Calculated properties

| Formula | Symmetry | System | Theory | Remark | Valence band maximum below the vacuum level [eV] |
|---|---|---|---|---|---|
| PdPS | Pbcn, orthorhombic | atomically thin sheet, layer number N = 1 | r²SCAN+D3(BJ) | - | 5.96 |
| K2NaCrF6 (1 1 0) | Fm-3m, cubic | 11.7 Å thick | N12 | - | 4.75 |
| CsIO3 (1 0 0) | Pmn2_1, orthorhombic | 13.1 Å thick | LDA | - | 6.20 |
| Rb2NbO3F (1 0 0) | I4mm, tetragonal | 4.0 Å thick | HSE06 | - | 5.39 |
| rock-salt PbPo (0 0 1) | - | 9.9 Å thick | TASK | - | 4.43 |
| Ga2AlAsSe3 (0 1 0) | Cm, monoclinic | 9.7 Å thick | r2SCAN | doubtful: the cell's symmetry or starting geometry may have kept it from a lower structure | 5.45 |
| Sn2Te5 (1 0 0) | C2/m, monoclinic | 17.5 Å thick | LDA | - | 4.77 |
| YbBr2 | Pbca | (010) surface, 13.5 Å film | HLE17 | doubtful: the pseudopotential, basis or grid may have caused an error; 4f levels left out | 9.15 |
| FrLiZnPo2 (1 0 0) | I-4m2, tetragonal | 9.1 Å thick | SG4 | - | 4.07 |
| BaSiF6 (1 1 0) | Fm-3m, cubic | 6.0 Å thick | HSE06 | - | 9.46 |
| CsPbAs (0 1 0) | R3m, rhombohedral | 6.5 Å thick | PBEsol | - | 3.18 |
| La2PtSe (11-20) | P6_3/mmc, hexagonal | 4.1 Å thick | HSE06 | doubtful: this k-mesh is coarse for a metal | 3.39 |
| stannite CuZn2InS4 (1 0 0) | - | 10.8 Å thick | PBEsol | - | 5.10 |
| orthorhombic V2O5 (1 0 0) | Pmmn, orthorhombic | 8.8 Å thick | vdW-DF3-opt2 | - | 7.40 |
| OsBiSe (0 1 0) | P2_1/c, monoclinic | 6.4 Å thick | HISS | - | 5.09 |
| Ca2NBr (11-20) | R-3m, rhombohedral | 7.3 Å thick | HSE06@PBE | - | 3.76 |
| CaO2 (0 0 1) | Immm, orthorhombic | 6.8 Å thick | PBEsol | - | 3.65 |
| Sr2ScSbO6 | - | (010)-cut slab, approx. thickness 11 Å, Se instead of the outermost O | PBEsol | - | 5.89 |
| LiAgSO4 | I-4 | (100) surface, 12.7 Å film | HSEsol | - | 8.00 |
| Ag2GaBO4 (1 0 0) | I-4, tetragonal | 4.8 Å thick | PBEsol | - | 4.94 |
| H3OBr | - | sheet | PBEsol | doubtful | 7.72 |
| PbCd2ZnSe4 (0 1 0) | Cm, monoclinic | 10.6 Å thick | r2SCAN | - | 5.31 |
| LuScO3 (11-20) | P6_3/mmc, hexagonal | 3.5 Å thick | PBEsol | - | 5.64 |
| Ca2ScOsO6 | P21/c | (010) surface, 5.6 Å film | r2SCAN | not the ground state | 4.76 |